Calculated properties

| Compound | Symmetry | Theory | Remark | Result |
|---|---|---|---|---|
| Ag₂CuAuO₄ | Immm, orthorhombic | r2SCAN+rVV10 | elastically unstable | elastic stiffness C44 -14.3 GPa; elastic stiffness C55 10.4 GPa; elastic stiffness C66 -4.3 GPa |
| Cu₂Al₂TeSe₃ | C2, monoclinic | DFT-r2SCAN | - | elastic stiffness C44 40.7 GPa; elastic stiffness C55 27.1 GPa; elastic stiffness C66 41.1 GPa; elastic stiffness C15 -11.2 GPa; elastic stiffness C25 1.4 GPa; elastic stiffness C35 11.3 GPa |
| HfRhAu₂ | Pmmn, orthorhombic | DFT-r2SCAN | - | elastic stiffness C11 304 GPa; elastic stiffness C12 129 GPa; elastic stiffness C13 133 GPa; elastic stiffness C22 335 GPa; elastic stiffness C23 137 GPa; elastic stiffness C33 279 GPa |
| KMnHP₃O₁₀ | P1̄, triclinic | r2SCAN+U | - | elastic stiffness C44 41.2 GPa; elastic stiffness C55 29.6 GPa; elastic stiffness C66 21.3 GPa; elastic stiffness C14 12.3 GPa; elastic stiffness C15 -14.3 GPa; elastic stiffness C16 -3.7 GPa |
| SrMg6Au4 | P-6m2 | DFT-r2SCAN | - | elastic stiffness C11 89.5 GPa; elastic stiffness C12 48.7 GPa; elastic stiffness C13 54.6 GPa; elastic stiffness C33 87.0 GPa; elastic stiffness C44 29.5 GPa |
| La₄Bi₂AsSe | P2/m, monoclinic | r2SCAN+rVV10 | - | elastic stiffness C44 52.8 GPa; elastic stiffness C55 52.6 GPa; elastic stiffness C66 36.8 GPa; elastic stiffness C15 -20.2 GPa; elastic stiffness C25 19.9 GPa; elastic stiffness C35 -0.3 GPa |
| Nb₂CuGa₃ | P6₃/mmc, hexagonal | DFT-r2SCAN | - | elastic stiffness C11 303 GPa; elastic stiffness C12 92.3 GPa; elastic stiffness C13 98.2 GPa; elastic stiffness C33 345 GPa; elastic stiffness C44 103 GPa |
| TiVO₄ | I4₁md, tetragonal | r2SCAN+U | - | elastic stiffness C11 504 GPa; elastic stiffness C12 65.9 GPa; elastic stiffness C13 185 GPa; elastic stiffness C33 426 GPa; elastic stiffness C44 127 GPa; elastic stiffness C66 56.7 GPa |